According to DFT-r2SCAN, KI$_{5}$O$_{12}$ (space group C2) has a piezoelectric d coefficient for hydrostatic loading of 16.7 pC/N, a minimum principal piezoelectric strain coefficient for a field along the polar axis of 3.4 pC/N, a max. piezoelectric shear coefficient d$_{shear}$ of 83.9 pC/N and a maximum thickness-shear electromechanical coupling coefficient k² of 29.9 %.
According to DFT-r2SCAN, CaNbO$_{4}$H (space group P2$_{1}$) has a piezoelectric d coefficient for hydrostatic loading of 4.3 pC/N, a minimum principal piezoelectric strain coefficient for a field along the polar axis of -3.3 pC/N, a max. piezoelectric shear coefficient d$_{shear}$ of 82.0 pC/N and a maximum thickness-shear electromechanical coupling coefficient k² of 50.5 %.
At the r²SCAN+rVV10 level, CaSrICl$_{3}$ (space group P2$_{1}$) shows a piezoelectric d coefficient for hydrostatic loading of 35.1 pC/N and a max. piezoelectric shear coefficient d$_{shear}$ of 34.9 pC/N.
According to DFT-r2SCAN, chalcopyrite CaGeN$_{2}$ has a piezoelectric d coefficient for hydrostatic loading of 0.0 pC/N, a max. piezoelectric shear coefficient d$_{shear}$ of 229.1 pC/N and a maximum thickness-shear electromechanical coupling coefficient k² of 40.9 %.